First-principles data

compound	space group	functional	bulk modulus [GPa]
intermetallic NaNb4W2Bi	P4/nmm	r2SCAN+rVV10	82
Na2ScIO6	R-3	r²SCAN	131
NiCoCrNbO6	R-3	r2SCAN+rVV10	204
intermetallic Sm2IrAg	P21/m	GGA-PBEsol	75
potassium bismuthate	R-3c	r²SCAN	62
intermetallic Mn4CoBi2	I4/mcm	r²SCAN	62
HoAuO2	P63/mmc	r²SCAN	132
SrHfN2 (strontium hafnium nitride)	Pna21	r²SCAN	100
intermetallic PtCu	P4/mmm	r²SCAN	215
EuYPd6	P4/mmm	r²SCAN	124
Sc3SbTe	Pnma	GGA-PBEsol	75
antiperovskite Mn3ZnN	-	r²SCAN	132
Mg8CdMo15O32 (magnesium cadmium molybdenum oxide)	Cm	r2SCAN+U	155
intermetallic ErNi6Pt24Pb	P4/mmm	r²SCAN	221
Ba2MgSe3 (barium magnesium selenide)	Pnma	r2SCAN+rVV10	41
HfMnAs	Pnma	r²SCAN	134
Nb2Mo4C5	C2/m	r²SCAN	248
Y2Sc6Hf3S9	Cm	r²SCAN	93
Hf4Ta4Si9P3S4	P4mm	r²SCAN	152
LiAl7As6Se2	Pmc21	r2SCAN+rVV10	64
Na6Ba2SrTe6 (sodium barium strontium telluride)	R-3	r2SCAN+rVV10	27
ZrCrSi (zirconium chromium silicide)	P4/nmm	r²SCAN	130
Y3Ni2RhAs3	Cmcm	r²SCAN	119
Cs2Cd6S7 (cesium cadmium sulfide)	P42nm	r2SCAN+rVV10	41